r2SCAN predicts that a Zn atom (bonded to 4 O; 2.49 Å from the defect) at interstitial H (charge -1; as a hydroxyl; nearest metals Zn at 2.5 Å, Ga at 2.7 Å, In at 2.9 Å, Ga at 3.3 Å and Ga at 3.6 Å) in reduced-density amorphous InGaZnO₄ (ρ = 5.24 g cm⁻³) (remark: such values missed their lab check; a learned potential made the glass; metals trap two of the electrons, and in HSE06 such forms are almost never as stable as charge +1; includes a lasting rearrangement of the glass) has a zinc-67 quadrupolar coupling C_Q of 24.2 MHz and an asymmetry ηQ of the quadrupole coupling tensor of 0.01.